Relaxed structures from a DFT study of these cases:
- the reaction Ni* + HCOOH(g) → Ni(HCOO)* + 0.5 H2(g) at the added Ni atom (originally bonded to 3 Ni) on Ni(111) with an adatom
- the reaction Ni(HCOO)* → Ni(HCOO)(g) at the added Ni atom (originally bonded to 3 Ni) on Ni(111) with an adatom
- the reaction Ni* + HCOOH(g) → Ni(HCOO)(g) + 0.5 H2(g) at the added Ni atom (originally bonded to 3 Ni) on Ni(111) with an adatom
- the etch reaction Ni(s) + HCOOH(g) → Ni(HCOO)(g) + 0.5 H2(g) of bulk Ni (Fm-3m)
- the added Ni atom (originally bonded to 3 Ni) carrying 1 HCOO on Ni(111) with an adatom

They can include metastable forms and reference structures, such as a clean host or a free molecule. Learned potentials proposed many of the starting structures, and made any amorphous part.

A slab (1 C, 1 H, 76 Ni and 2 O atoms, net moment 57.7 μB), relaxed in r2SCAN+rVV10 with the first 25 atoms held:
80
Lattice="12.2514 0 0 6.1257 10.61 0 0 0 25" pbc="T T F"
Ni 1.225 0.707 6
Ni 3.675 0.707 6
Ni 6.126 0.707 6
Ni 8.576 0.707 6
Ni 11.026 0.707 6
Ni 2.45 2.829 6
Ni 4.901 2.829 6
Ni 7.351 2.829 6
Ni 9.801 2.829 6
Ni 12.251 2.829 6
Ni 3.675 4.951 6
Ni 6.126 4.951 6
Ni 8.576 4.951 6
Ni 11.026 4.951 6
Ni 13.477 4.951 6
Ni 4.901 7.073 6
Ni 7.351 7.073 6
Ni 9.801 7.073 6
Ni 12.251 7.073 6
Ni 14.702 7.073 6
Ni 6.126 9.195 6
Ni 8.576 9.195 6
Ni 11.026 9.195 6
Ni 13.477 9.195 6
Ni 15.927 9.195 6
Ni 2.45 1.413 7.969
Ni 4.903 1.416 7.981
Ni 7.367 1.43 8.002
Ni 9.785 1.43 8.002
Ni 12.249 1.416 7.981
Ni 3.678 3.537 7.978
Ni 6.129 3.54 7.972
Ni 8.576 3.511 7.992
Ni 11.023 3.54 7.972
Ni 13.474 3.537 7.978
Ni 4.908 5.661 7.984
Ni 7.354 5.658 7.977
Ni 9.797 5.658 7.977
Ni 12.244 5.661 7.983
Ni 14.702 5.659 7.981
Ni 6.129 7.778 7.977
Ni 8.576 7.779 7.964
Ni 11.023 7.778 7.977
Ni 13.474 7.78 7.977
Ni 15.929 7.78 7.977
Ni 7.352 9.901 7.978
Ni 9.8 9.901 7.978
Ni 12.253 9.906 7.983
Ni 14.702 9.906 7.979
Ni 17.151 9.906 7.982
Ni 6.102 2.129 9.946
Ni 11.05 2.129 9.946
Ni 7.334 4.254 9.933
Ni 9.818 4.254 9.933
Ni 15.939 10.592 9.95
Ni 2.45 0.002 9.954
Ni 1.233 2.121 9.958
Ni 3.667 2.121 9.957
Ni 2.45 4.245 9.958
Ni 4.896 4.245 9.952
Ni 12.256 4.245 9.953
Ni 3.676 6.366 9.959
Ni 6.131 6.369 9.98
Ni 8.576 6.384 9.978
Ni 11.021 6.37 9.98
Ni 13.476 6.366 9.959
Ni 4.904 8.481 9.96
Ni 7.355 8.486 9.951
Ni 9.797 8.487 9.951
Ni 12.248 8.481 9.96
Ni 14.702 8.48 9.951
Ni 6.131 10.608 9.957
Ni 11.021 10.608 9.958
Ni 13.465 10.592 9.95
Ni 8.576 2.128 10.135
Ni 8.575 4.793 11.766
O 8.576 1.668 12.034
C 8.576 2.354 13.086
O 8.576 3.61 13.196
H 8.576 1.793 14.03

A slab (1 C, 1 H, 76 Ni and 2 O atoms, net moment 57.8 μB), relaxed in r2SCAN+rVV10 with the first 25 atoms held:
80
Lattice="12.2514 0 0 6.1257 10.61 0 0 0 25" pbc="T T F"
Ni 1.225 0.707 6
Ni 3.675 0.707 6
Ni 6.126 0.707 6
Ni 8.576 0.707 6
Ni 11.026 0.707 6
Ni 2.45 2.829 6
Ni 4.901 2.829 6
Ni 7.351 2.829 6
Ni 9.801 2.829 6
Ni 12.251 2.829 6
Ni 3.675 4.951 6
Ni 6.126 4.951 6
Ni 8.576 4.951 6
Ni 11.026 4.951 6
Ni 13.477 4.951 6
Ni 4.901 7.073 6
Ni 7.351 7.073 6
Ni 9.801 7.073 6
Ni 12.251 7.073 6
Ni 14.702 7.073 6
Ni 6.126 9.195 6
Ni 8.576 9.195 6
Ni 11.026 9.195 6
Ni 13.477 9.195 6
Ni 15.927 9.195 6
Ni 2.452 1.415 7.973
Ni 4.901 1.417 7.977
Ni 7.353 1.42 7.978
Ni 9.802 1.418 7.979
Ni 12.25 1.417 7.982
Ni 3.682 3.537 7.982
Ni 6.13 3.537 7.978
Ni 11.007 3.549 8
Ni 13.475 3.538 7.981
Ni 8.59 3.552 8.002
Ni 9.797 5.64 8.003
Ni 4.903 5.657 7.975
Ni 7.343 5.664 7.962
Ni 12.249 5.657 7.979
Ni 14.704 5.658 7.981
Ni 6.128 7.78 7.976
Ni 8.578 7.779 7.978
Ni 11.023 7.777 7.978
Ni 13.476 7.781 7.976
Ni 15.929 7.78 7.981
Ni 7.354 9.898 7.982
Ni 9.8 9.902 7.977
Ni 12.249 9.904 7.973
Ni 14.702 9.904 7.976
Ni 17.154 9.901 7.981
Ni 8.566 2.105 9.949
Ni 7.336 4.241 9.93
Ni 12.277 4.249 9.949
Ni 8.575 6.383 9.929
Ni 2.452 0.002 9.957
Ni 4.902 0.001 9.956
Ni 1.232 2.119 9.954
Ni 3.676 2.122 9.958
Ni 6.122 2.121 9.954
Ni 11.035 2.101 9.951
Ni 2.459 4.246 9.961
Ni 4.901 4.248 9.972
Ni 3.678 6.368 9.958
Ni 6.098 6.384 9.975
Ni 11.04 6.385 9.951
Ni 13.483 6.373 9.956
Ni 4.901 8.488 9.959
Ni 7.349 8.487 9.973
Ni 9.802 8.494 9.954
Ni 12.256 8.495 9.957
Ni 14.7 8.491 9.955
Ni 6.129 10.604 9.962
Ni 13.474 10.605 9.957
Ni 15.925 10.604 9.955
Ni 9.798 4.248 10.133
Ni 7.479 5.592 11.76
O 10.175 4.01 12.036
C 9.577 4.353 13.085
O 8.494 4.991 13.192
H 10.053 4.062 14.031

A slab (1 C, 1 H, 76 Ni and 2 O atoms, net moment 58.3 μB), relaxed in r2SCAN+rVV10 with the first 25 atoms held:
80
Lattice="12.2514 0 0 6.1257 10.61 0 0 0 25" pbc="T T F"
Ni 1.225 0.707 6
Ni 3.675 0.707 6
Ni 6.126 0.707 6
Ni 8.576 0.707 6
Ni 11.026 0.707 6
Ni 2.45 2.829 6
Ni 4.901 2.829 6
Ni 7.351 2.829 6
Ni 9.801 2.829 6
Ni 12.251 2.829 6
Ni 3.675 4.951 6
Ni 6.126 4.951 6
Ni 8.576 4.951 6
Ni 11.026 4.951 6
Ni 13.477 4.951 6
Ni 4.901 7.073 6
Ni 7.351 7.073 6
Ni 9.801 7.073 6
Ni 12.251 7.073 6
Ni 14.702 7.073 6
Ni 6.126 9.195 6
Ni 8.576 9.195 6
Ni 11.026 9.195 6
Ni 13.477 9.195 6
Ni 15.927 9.195 6
Ni 8.586 3.527 7.948
Ni 7.348 5.672 7.948
Ni 2.453 1.416 7.978
Ni 4.913 1.418 7.989
Ni 7.339 1.424 8.014
Ni 9.798 1.415 7.981
Ni 12.249 1.415 7.975
Ni 3.685 3.545 7.989
Ni 6.119 3.532 7.961
Ni 11.026 3.54 7.977
Ni 13.476 3.538 7.982
Ni 4.903 5.643 8.015
Ni 9.801 5.659 7.988
Ni 12.248 5.661 7.988
Ni 14.703 5.66 7.98
Ni 6.124 7.778 7.981
Ni 8.579 7.778 7.977
Ni 11.026 7.777 7.988
Ni 13.477 7.781 7.977
Ni 15.929 7.779 7.979
Ni 7.35 9.901 7.975
Ni 9.802 9.902 7.982
Ni 12.253 9.903 7.98
Ni 14.702 9.906 7.979
Ni 17.152 9.902 7.979
Ni 7.373 4.256 9.825
Ni 3.643 2.103 9.94
Ni 0 0 9.957
Ni 9.803 0.001 9.958
Ni 6.132 2.141 10.026
Ni 8.597 2.131 9.969
Ni 11.033 2.123 9.958
Ni 13.471 2.12 9.958
Ni 4.921 4.24 10.026
Ni 9.818 4.236 9.985
Ni 12.253 4.243 9.963
Ni 14.691 4.251 9.955
Ni 6.144 6.379 9.969
Ni 8.576 6.385 9.986
Ni 11.024 6.365 9.985
Ni 13.478 6.371 9.96
Ni 15.926 6.372 9.966
Ni 4.902 8.489 9.958
Ni 7.355 8.494 9.958
Ni 9.801 8.49 9.963
Ni 12.256 8.487 9.961
Ni 14.703 8.489 9.96
Ni 8.571 10.607 9.958
Ni 11.027 10.598 9.955
Ni 13.482 10.606 9.966
O 5.493 3.179 11.803
Ni 8.338 4.813 11.759
C 6.069 3.511 12.887
O 7.142 4.138 13.041
H 5.557 3.207 13.812

A slab (1 C, 1 H, 76 Ni and 2 O atoms, net moment 57.7 μB), relaxed in r2SCAN+rVV10 with the first 25 atoms held:
80
Lattice="12.2514 0 0 6.1257 10.61 0 0 0 25" pbc="T T F"
Ni 1.225 0.707 6
Ni 3.675 0.707 6
Ni 6.126 0.707 6
Ni 8.576 0.707 6
Ni 11.026 0.707 6
Ni 2.45 2.829 6
Ni 4.901 2.829 6
Ni 7.351 2.829 6
Ni 9.801 2.829 6
Ni 12.251 2.829 6
Ni 3.675 4.951 6
Ni 6.126 4.951 6
Ni 8.576 4.951 6
Ni 11.026 4.951 6
Ni 13.477 4.951 6
Ni 4.901 7.073 6
Ni 7.351 7.073 6
Ni 9.801 7.073 6
Ni 12.251 7.073 6
Ni 14.702 7.073 6
Ni 6.126 9.195 6
Ni 8.576 9.195 6
Ni 11.026 9.195 6
Ni 13.477 9.195 6
Ni 15.927 9.195 6
Ni 2.453 1.416 7.978
Ni 4.901 1.419 7.978
Ni 7.345 1.42 7.983
Ni 9.8 1.416 7.978
Ni 12.254 1.416 7.97
Ni 3.677 3.537 7.964
Ni 6.125 3.54 7.977
Ni 8.572 3.538 7.972
Ni 11.024 3.538 7.981
Ni 13.479 3.537 7.978
Ni 4.903 5.656 7.977
Ni 7.373 5.672 7.991
Ni 9.78 5.665 8.003
Ni 12.248 5.658 7.983
Ni 14.706 5.657 7.978
Ni 6.125 7.777 7.972
Ni 8.57 7.759 8.002
Ni 11.024 7.778 7.979
Ni 13.479 7.779 7.976
Ni 15.93 7.773 7.983
Ni 7.351 9.901 7.981
Ni 9.799 9.899 7.982
Ni 12.252 9.904 7.976
Ni 14.702 9.903 7.981
Ni 17.153 9.902 7.979
Ni 7.353 4.225 9.932
Ni 9.809 4.218 9.946
Ni 6.11 6.378 9.931
Ni 7.333 8.506 9.945
Ni 9.813 8.506 9.949
Ni 2.452 0.005 9.957
Ni 4.905 0.007 9.959
Ni 7.35 0.001 9.959
Ni 9.8 -0.001 9.959
Ni 12.25 0.008 9.958
Ni 1.226 2.121 9.953
Ni 3.676 2.127 9.953
Ni 6.12 2.126 9.981
Ni 8.578 2.117 9.952
Ni 11.033 2.114 9.957
Ni 2.455 4.241 9.952
Ni 4.885 4.235 9.978
Ni 12.257 4.24 9.957
Ni 3.676 6.36 9.98
Ni 11.049 6.364 9.951
Ni 13.486 6.366 9.961
Ni 12.26 8.492 9.95
Ni 14.703 8.488 9.959
Ni 17.149 8.493 9.953
Ni 8.573 6.363 10.136
Ni 6.268 5.033 11.763
O 8.968 6.592 12.036
C 8.373 6.248 13.088
O 7.285 5.621 13.198
H 8.86 6.528 14.032

A slab (1 C, 1 H, 76 Ni and 2 O atoms, net moment 58.9 μB), relaxed in r2SCAN+rVV10 with the first 25 atoms held:
80
Lattice="12.2514 0 0 6.1257 10.61 0 0 0 25" pbc="T T F"
Ni 1.225 0.707 6
Ni 3.675 0.707 6
Ni 6.126 0.707 6
Ni 8.576 0.707 6
Ni 11.026 0.707 6
Ni 2.45 2.829 6
Ni 4.901 2.829 6
Ni 7.351 2.829 6
Ni 9.801 2.829 6
Ni 12.251 2.829 6
Ni 3.675 4.951 6
Ni 6.126 4.951 6
Ni 8.576 4.951 6
Ni 11.026 4.951 6
Ni 13.477 4.951 6
Ni 4.901 7.073 6
Ni 7.351 7.073 6
Ni 9.801 7.073 6
Ni 12.251 7.073 6
Ni 14.702 7.073 6
Ni 6.126 9.195 6
Ni 8.576 9.195 6
Ni 11.026 9.195 6
Ni 13.477 9.195 6
Ni 15.927 9.195 6
Ni 2.447 1.416 7.979
Ni 4.898 1.416 7.975
Ni 7.349 1.414 7.976
Ni 9.803 1.416 7.98
Ni 12.251 1.416 7.982
Ni 3.673 3.538 7.98
Ni 6.125 3.537 7.98
Ni 8.571 3.533 7.968
Ni 11.03 3.536 7.979
Ni 13.47 3.54 7.984
Ni 4.902 5.659 7.98
Ni 7.357 5.659 7.988
Ni 9.799 5.661 7.97
Ni 12.254 5.657 7.978
Ni 14.7 5.659 7.983
Ni 6.128 7.779 7.98
Ni 8.579 7.774 7.988
Ni 11.027 7.785 7.969
Ni 13.476 7.778 7.98
Ni 15.928 7.78 7.978
Ni 7.352 9.9 7.981
Ni 9.801 9.902 7.981
Ni 12.25 9.904 7.978
Ni 14.702 9.902 7.979
Ni 17.153 9.902 7.978
Ni 9.778 4.206 9.937
Ni 11.045 6.404 9.935
Ni 2.447 0.003 9.96
Ni 4.9 0.005 9.958
Ni 7.352 0 9.957
Ni 3.672 2.123 9.957
Ni 6.121 2.119 9.957
Ni 8.57 2.114 9.953
Ni 11.026 2.116 9.968
Ni 13.471 2.125 9.959
Ni 4.897 4.244 9.958
Ni 7.346 4.236 9.961
Ni 12.237 4.25 10.004
Ni 14.695 4.245 9.958
Ni 3.679 6.367 9.96
Ni 6.134 6.364 9.962
Ni 8.595 6.353 10.002
Ni 13.481 6.369 9.969
Ni 4.904 8.485 9.957
Ni 7.355 8.481 9.96
Ni 9.804 8.497 9.961
Ni 12.254 8.497 9.953
Ni 14.705 8.489 9.958
Ni 6.126 10.606 9.959
Ni 15.928 10.606 9.958
Ni 10.61 5.218 11.815
O 11.754 4.753 13.394
O 9.853 5.823 13.56
C 10.876 5.319 14.104
H 11.002 5.375 15.193

A molecule (1 C, 1 H, 1 Ni and 2 O atoms, net moment 1 μB), relaxed in r2SCAN+rVV10:
5
pbc="F F F"
Ni 0.262 0.127 -1.752
O -0.6 0.915 -0.168
C -0.071 -0.034 0.476
O 0.641 -0.896 -0.114
H -0.232 -0.112 1.559
